Q: What does the Bethe-Salpeter equation for an X-ray absorption spectrum (on r2SCAN's bands) give for F5LiTl4 (space group I4/m) (remark: at one of F's 2 sites)?
A: The cross-section at the first peak of the F K edge by the Bethe-Salpeter equation is 1.52 Mb.

Q: What does r2SCANh give for In2P2Sr (space group P63/mmc)?
A: The energy of formation is -0.81 eV/atom.

Task: estimate the r²SCAN result for O8Sn3Sr2 (space group C2/m).
Answer: net moment 0.00 μB/atom

Task: estimate the Meep, on r2SCAN+rVV10 result for Ti2NbZn (space group Fm-3m).
Answer: contrast of the mask's dense lines 93.6 % and mask's difference in best focus between two pitches 11.3 nm

Q: What does r²SCAN give for YMgZn2 (space group Fm-3m) (spin-orbit: if heavy)?
A: The phonon-limited resistivity at 300 K along the best direction in r2SCAN, with any correction for spin-orbit coupling is 11.40 μΩ cm, the ratio of the highest to the lowest resistivity by direction in r2SCAN, with any correction for spin-orbit coupling is 1.00, the phonon-limited resistivity at 77 K by Ziman's formula in r2SCAN, with any correction for spin-orbit coupling is 2.03 μΩ cm, the rise of the phonon-limited resistivity with temperature at 300 K in r2SCAN, with any correction for spin-orbit coupling is 0.355 % per K, the Drude lifetime of the electrons at 300 K in r2SCAN, with any correction for spin-orbit coupling is 13.4 fs and the plasma energy in r2SCAN, with any correction for spin-orbit coupling is 5.65 eV.

Task: estimate the r²SCAN result for SrSc2S4 (space group Pnma).
Answer: bulk modulus 75 GPa

Task: estimate the r²SCAN result for Al3LaPd2 (space group P6/mmm).
Answer: density 6.44 g/cm³, energy above competing phases -41 meV/atom, cohesive energy 4.70 eV/atom and states at Fermi level 0.42 per eV per atom

Q: What does r²SCAN give for the (0001) facet of Al4Co2Mn (space group R-3m)?
A: The surface energy is 1.92 J/m2.

Q: What does r2SCAN+U give for La3FeO6 (space group Cmc21)?
A: The volume is 15.9 Å³/atom.

Q: What does r²SCAN give for BiScO4 (space group P21212)?
A: The calculated Kane energy of the transition across the least direct gap is 0.17 eV.

Task: estimate the isotropic Eliashberg theory in r2SCAN result for Ti8C2N3 (space group R-3m) (spin-orbit: if heavy).
Answer: superconducting temperature by isotropic Eliashberg theory in r2SCAN, with any correction for spin-orbit coupling 0.0 K

Q: What does Boltzmann transport at a constant relaxation time (r2SCAN's bands fitted to HSE06's, with spin-orbit coupling) give for MgP2Zn2 (space group P-3m1) (temperature: 900, bands: hse06, doping: 21)?
A: The Seebeck coefficient with 10²¹ electrons per cm³ at 900 K from the bands alone is -103 μV/K, the conductivity mass with 10²¹ electrons per cm³ at 900 K is 0.32 mₑ, the complexity factor with 10²¹ electrons per cm³ at 900 K is 7.6, the peak power factor with electrons at 900 K for 10 fs is 95.8 μW/(cm K²), the peak power factor with electrons at 900 K for 10 fs along the best axis is 124.6 μW/(cm K²) and the ratio of the best axis's peak power factor with electrons at 900 K to the worst axis's at that doping is 3.0.

Task: estimate the r²SCAN result for AgSSc3 (space group Pnma).
Answer: bulk modulus 82 GPa

Task: estimate the HSE06+D3 result for Bi3B5O12 (space group Pnma).
Answer: energy of formation -2.08 eV/atom

Q: What does anisotropic Eliashberg theory in r2SCAN give for Al7GeSr2 (space group P4mm)?
A: The superconducting temperature by anisotropic Eliashberg theory in r2SCAN is 1.0 K.

Q: What does r2SCAN+rVV10, with independent particles give for AsTe3 (space group R-3m)?
A: The film's extinction coefficient k at 193 nm is 0.43, the film's refractive index n at 193 nm is 1.66 and the thickness for an optical density of 3 at 193 nm is 247 nm.